| Formula | Space group | System | Functional | Remark | Result |
|---|---|---|---|---|---|
| AgIn intermetallic | C2/m | ε$_{biax}$ = +3% in the (001) plane | DFT-r2SCAN | doubtful | strain energy per atom 9.702 meV per atom |
| Cd$_6$S$_3$Se$_2$Te | P31m | +3% uniaxial deformation along [1$\bar{1}$00], cell otherwise fixed | PET-OMAD-S (machine-learned potential) | - | strain energy per atom 5.373 meV per atom; σ$_{uniaxial}$ (tensile > 0) 2.086 GPa |
| indium gallium aluminum oxide (InGa$_2$AlO$_6$) | Cm | +1.6% biaxial strain in (001), no Poisson relaxation | DFT-PBE | - | strain energy per atom 6.157 meV per atom; average in-plane normal stress (+ tensile, − compressive) 5.046 GPa |
| Si-III | - | +2% biaxial strain in (001), no Poisson relaxation | DFT-PBE | - | strain energy per atom 9.431 meV per atom; average in-plane normal stress (+ tensile, − compressive) 3.982 GPa |
| W$_2$Se$_3$Te | P3m1 | -3% [11$\bar{2}$0] uniaxial strain | rev-vdW-DF2 | - | strain energy per atom 11.43 meV per atom; σ$_{uniaxial}$ (tensile > 0) -5.769 GPa |
| SbFeSe3 | R3 | +1.6% uniaxial strain along [11-20] | SevenNet-0 (machine-learned potential) | - | strain energy per atom 0.908 meV per atom; σ$_{uniaxial}$ (tensile > 0) 0.843 GPa |
| zirconium silver germanide (Zr$_3$Ag$_4$Ge$_2$) | P$\bar{6}$2m | ε$_{biax}$ = -2% in the (0001) plane | PET-OMat-S (machine-learned potential) | - | strain energy per atom 4.984 meV per atom; average in-plane normal stress (+ tensile, − compressive) -2.203 GPa |
| C | R$\bar{3}$m | ε$_{biax}$ = -1.2% in the (0001) plane | GFN1-xTB (tight binding) | - | strain energy per atom 11.96 meV per atom; average in-plane normal stress (+ tensile, − compressive) -18.89 GPa |